Sr-Ca-Sn compound SrCaSn (Pnma, #62) / AM05 / computed energy gap: 0.32 eV
Mg2Sb3As (Cm) / r2SCAN meta-GGA / computed energy gap: 0.00 eV
Mg2SeTe(11-20) surface (R-3m, #166), film thickness 8.0 Å / HSE06 hybrid DFT / computed energy gap: 1.94 eV
yttrium scandium indium nitride YScIn2N4 (P4mm, #99), (110) facet, film thickness 4.7 Å / HSE12s / computed energy gap: 1.51 eV
Ge8SSeSn4Te10 (Cm, #8) / SOGGA (remark: doubtful: the cells may differ in a second way, such as a distortion that only some of them made, so their differences needn't come from the stated change) / computed energy gap: 0.27 eV
L21 GaNi2Ta(110) surface, film thickness 10.4 Å / HSE06 hybrid DFT / computed energy gap: 0.00 eV
C6N6Na2Pt (P-31m, #162) / DFT-LDA / computed energy gap: 5.66 eV
indium gallium lutetium oxide InGaLu2O6 (C2/m, #12) / DFT (PBEsol) / computed energy gap: 2.78 eV